{"compound": "KNaCdSnS4", "space_group": "I-4", "system": "+2.25% shear strain between [100] and [001]", "method": "HSE06 hybrid DFT", "computed minimum direct energy gap [eV]": 3.101, "hole effective mass mh* harmonically averaged over directions [m_0]": 0.974, "E(ε) − E(0) [meV atom⁻¹]": -0.163, "τ [GPa]": 0.327}
{"compound": "Mg3SnSe4", "space_group": "I-42m", "method": "PET-OMat-S (machine-learned potential)", "remark": "without LO-TO splitting", "highest phonon wavenumber at q = 0 (without LO–TO splitting) [cm-1]": 272}